Simulation summary

| compound | symmetry | method | theoretical density [g/cm³] | average nearest-neighbor distance ⟨d_NN⟩ [Å] | unit-cell edge length a [Å] | length of lattice vector c [Å] | average distance from the Ta site to its 6 nearest neighbors [Å] |
|---|---|---|---|---|---|---|---|
| Sr2ScTaO6 | P4/mmm | DFT (PBE) | 6.045 | 2.150 | 4.071 | 8.239 | 2.009 |